Computed values

Formula  Theory  Result
tetragonal GeO2(100) with a Nb(110) overlayer  r2SCAN+rVV10  shortest interfacial contact distance 1.98 Å; interfacial dipole -0.903 eV
cubic C(110) with a cubic HfO2(111) overlayer, lattice match 2  r2SCAN+rVV10  shortest interfacial contact distance 1.42 Å
I4/mcm Ni2B(110) on P4/nmm Ba2OTe(001)  r2SCAN+rVV10  shortest interfacial contact distance 2.64 Å; interfacial dipole 2.62 eV
BaAl2Te4(100) with a WB(112) overlayer  r2SCAN+rVV10  shortest interfacial contact distance 2.71 Å; interfacial dipole 0.276 eV
P42/mnm SnO2(110) on P3121 BiPO4(10-10)  r2SCAN+rVV10  shortest interfacial contact distance 2.08 Å
rhombohedral GeTe(11-20) with a ScGe2(010) overlayer  r2SCAN+rVV10  shortest interfacial contact distance 2.44 Å; interfacial dipole -1.59 eV
P6/mmm NdGa2(0001) on I-42d SiO2(110)  r2SCAN+rVV10  shortest interfacial contact distance 2.36 Å
IrAs3(110) with an Au(110) overlayer, lattice match 3  r2SCAN+rVV10  shortest interfacial contact distance 2.49 Å; interfacial dipole 0.490 eV
Bi2Se3(0001) with a Ti3AlC(100) overlayer  r2SCAN+rVV10  shortest interfacial contact distance 2.53 Å; interfacial dipole -0.872 eV
cubic LaAlO3(110) with a VRh3(110) overlayer  r2SCAN+rVV10  shortest interfacial contact distance 1.81 Å; interfacial dipole 0.511 eV
P63/mmc Cd(0001) on I4122 CdAs2(100)  r2SCAN+rVV10  shortest interfacial contact distance 2.71 Å; interfacial dipole 0.357 eV
Immm V3B4(110) on P42/mnm MgTa2O6(100)  r2SCAN+rVV10  shortest interfacial contact distance 1.52 Å; interfacial dipole -0.819 eV
TaAs(001) with a Pt(111) overlayer  r2SCAN+rVV10  shortest interfacial contact distance 2.57 Å; contact potential difference Φ(Pt) − Φ(TaAs) 1.43 eV
Si(111) with a GeS2(001) overlayer  r2SCAN+rVV10  shortest interfacial contact distance 2.11 Å
SrGa2Te4(010) with a NiTe2(0001) overlayer  r2SCAN+rVV10  shortest interfacial contact distance 3.26 Å; interfacial dipole 0.804 eV
R-3c Ti2O3(0001) on F-43m ZnTe(111)A, fit 2  r2SCAN+rVV10  shortest interfacial contact distance 2.54 Å; interfacial dipole 0.0634 eV
MgO(100) with a TbTe(100) overlayer  r2SCAN+rVV10  shortest interfacial contact distance 2.36 Å; interfacial dipole 1.15 eV
P63/mmc Re(10-10) on P3121 BiPO4(0001)  r2SCAN+rVV10  shortest interfacial contact distance 2.00 Å; interfacial dipole -0.129 eV
P63/mmc Zr(0001) on Cc Ga2S3(010)  r2SCAN+rVV10  shortest interfacial contact distance 2.50 Å
SiC2N4(100) with a VTc(100) overlayer  r2SCAN+rVV10  shortest interfacial contact distance 1.95 Å; interfacial dipole -2.07 eV
Zn2SnO4(001) [spinel (100)] with a rock-salt NbN(100) overlayer  r2SCAN+rVV10  shortest interfacial contact distance 2.15 Å; interfacial dipole -0.483 eV
P63/mcm Hf5Al3N(10-10) on F-43m ThNiSn(110)  r2SCAN+rVV10  shortest interfacial contact distance 2.37 Å; interfacial dipole 1.30 eV
Fm-3m Ag(111) on P63mc MgTe(11-20), fit 2  r2SCAN+rVV10  shortest interfacial contact distance 2.70 Å; interfacial dipole -0.00953 eV
monoclinic ZrO2(110) with a FePt(101) overlayer  r2SCAN+rVV10  shortest interfacial contact distance 1.92 Å; interfacial dipole 1.17 eV